Simulation summary

Compound & Symmetry & Theory & Remark & Formation enthalpy [eV/atom] & measured \\
\hline
Ag2ZnSnSe3S & Cm & HSE06 & - & -0.46 & - \\
Sc4GaC2Sb & P-6m2 & AM05 & doubtful: it includes the strain energy of another functional's geometry & -0.65 & - \\
MoSeTe & Pm & RPA@r2SCAN & - & -0.52 & - \\
monoclinic sodium hydrogen selenide & P21/m, #11 & rSCAN & doubtful: it includes the strain energy of another functional's geometry & -0.71 & NaHSe (phase not stated): formation enthalpy -27.8 kcal/mol (298 K) \\